TaN(001)/a-Al2O3/TaN(001) MIM structure, Ta atom (bonded to 6 N at 2.05 to 2.29 Å and 2 Ta at 2.74 to 2.79 Å; 4.2 Å into the electrode from the electrode's outer plane) in a stack / LAK ΔSCF on r2SCAN geometries (remark: atoms' shifts narrowly missed their lab check; one small model of the interface; the stack has a lower, rebuilt form) / ΔE_B(Ta 4f) relative to TaF5 vapor (solid referred to the Fermi level, vapor to the vacuum level): -12.15 eV / ΔE_B(Ta 4f) relative to the mean line inside the electrode: -0.47 eV